Task: estimate the r2SCAN on r2SCAN+rVV10 geometries result for a surface Ni atom (bonded to 6 Al and 4 Ni, and to Al of the adsorbate; 0.2 Å below the adsorbate-free surface's top heavy atom) beside intact adsorbed AlMeCl2 on bare NiAl(110) (coverage 1.08 per nm²).
Answer: ground-state q_Bader(Ni) -2.38 e and atoms-in-molecules (AIM) charge on Ni with the core vacancy present and its charge counted -1.62 e

Task: estimate the r2SCAN on r2SCAN+rVV10 geometries result for a surface Ni atom (bonded to 5 Si, and to Cl of the adsorbate; level with the adsorbate-free surface's top heavy atom) beside reacted SnCl4 (split into Cl2Sn (on Ni and Si) and 2 × Cl (on Si)) on bare NiSi(010), in the setting Pnma, whose b is the shortest axis (coverage 0.89 per nm²) (remark: the thin slab distorts; the surface is metastable, as it has a lower form; other products may be lower).
Answer: ground-state q_Bader(Ni) -0.11 e and atoms-in-molecules (AIM) charge on Ni with the core vacancy present and its charge counted 0.19 e

Q: What does r2SCAN give for Ni on Ru's site in RuAl in Pm-3m?
A: The Bader charge on Ni is -1.07 e, the atomic magnetic moment of nickel is 0.0 Bohr magnetons, the V_rel is -2.6 Å³, the minimum Ni-Al distance is 2.58 Å and the minimum Ni-Ru distance is 2.95 Å.

Task: estimate the r2SCAN result for Ni_Ag at the (111) CTB in Ag in No. 225.
Answer: nickel Bader net charge at the nearest site to the fault plane 0.05 e, nearest-neighbor distance of Ni on the site nearest the fault plane 2.839 Å, Bader charge of Ni far from the fault 0.06 e, nearest-neighbor distance of Ni far from the fault 2.836 Å and ΔV_rel at a site remote from the fault plane -7.2 Å³

Q: What does r2SCAN give for substitutional Ni on the Cu site at the maximum of the generalized stacking fault energy (GSFE) curve for 1/6[11-2] slip on the (111) plane in Cu in No. 225?
A: The nickel Bader net charge at the nearest site to the fault plane is -0.08 e, the nearest-neighbor distance of Ni on the site nearest the fault plane is 2.456 Å, the Bader charge of Ni far from the fault is -0.08 e, the nearest-neighbor distance of Ni far from the fault is 2.516 Å and the ΔV_rel at a site remote from the fault plane is -1.3 Å³.

Task: estimate the r2SCAN result for Ni diffusion via vacancies in W in No. 229 (substitutional on the W site, paired with V_W).
Answer: Bader charge on Ni at the saddle point -0.40 e, local magnetic moment on Ni in the transition state 0.0 Bohr magnetons, V_rel (saddle point) -9.2 Å³ and shortest Ni–W separation in the transition-state geometry 2.61 Å

Task: estimate the r2SCAN+rVV10 result for one Ni atom on freestanding single-layer h-BN with an isolated B monovacancy (where the adatom comes to rest).
Answer: Bader charge on the Ni atom 1.05 e, site-projected moment of Ni (Hirshfeld scheme) 0.78 Bohr magnetons, total magnetization 1 Bohr magnetons and shortest Ni-N distance 1.75 Å

Task: estimate the r2SCAN result for amorphous CaMgSi2O6 with one added Ni atom (charge state q = 0, lowest-energy site per supercell, averaged over supercells) (remark: a learned potential made the glass).
Answer: Bader charge on the Ni atom 0.02 e and total magnetization 0 Bohr magnetons

Q: What does r2SCAN give for Ni diffusion via vacancies in Al3Sc in No. 221 (substitutional on the Al site, paired with V_Al)?
A: The net atomic charge of Ni from Bader analysis, lowest-energy state is -1.18 e, the magnetic moment of the nickel atom in the minimum-energy configuration is 0.0 Bohr magnetons, the relaxation volume Ω_rel of the lowest-energy state is -6.8 Å³, the shortest Ni–Al interatomic distance in the most stable configuration is 2.74 Å and the shortest Ni–Sc interatomic distance in the most stable configuration is 2.91 Å.

Q: What does r2SCAN+rVV10 give for one Ni atom on suspended single-layer 1H-WSe2 with one O substituting for Se on the upper side (adsorption minimum, atom coming from beneath the sheet)?
A: The Bader charge on the Ni atom is 0.22 e, the site-projected moment of Ni (Hirshfeld scheme) is 0.00 Bohr magnetons, the total magnetization is 0 Bohr magnetons, the shortest Ni-Se distance is 2.21 Å and the shortest Ni-W distance is 2.56 Å.

Q: What does r2SCAN give for migration of the Ni interstitial in TaN in No. 187?
A: The Bader charge on Ni at the saddle point is -0.16 e, the local magnetic moment on Ni in the transition state is 0.0 Bohr magnetons, the V_rel (saddle point) is 17.4 Å³, the shortest Ni–N separation in the transition-state geometry is 1.62 Å and the shortest Ni–Ta separation in the transition-state geometry is 2.09 Å.

Q: What does r2SCAN+rVV10 give for one nickel atom on a free-standing graphene sheet with a single carbon vacancy (where the adatom comes to rest)?
A: The Bader charge on the Ni atom is 0.56 e, the site-projected moment of Ni (Hirshfeld scheme) is 0.00 Bohr magnetons, the total magnetization is 0 Bohr magnetons and the shortest Ni-C distance is 1.77 Å.

Q: What does r2SCAN give for an interstitial Ni atom in TiSi2 in No. 70?
A: The Bader charge on Ni is -2.03 e, the atomic magnetic moment of nickel is 0.0 Bohr magnetons, the V_rel is 15.8 Å³, the minimum Ni-Si distance is 2.06 Å and the minimum Ni-Ti distance is 2.55 Å.

Task: estimate the r2SCAN result for migration of the Ni interstitial in TiN in No. 225.
Answer: Bader charge on Ni at the saddle point 0.13 e, local magnetic moment on Ni in the transition state 0.0 Bohr magnetons, V_rel (saddle point) 17.2 Å³, shortest Ni–N separation in the transition-state geometry 1.77 Å and shortest Ni–Ti separation in the transition-state geometry 2.03 Å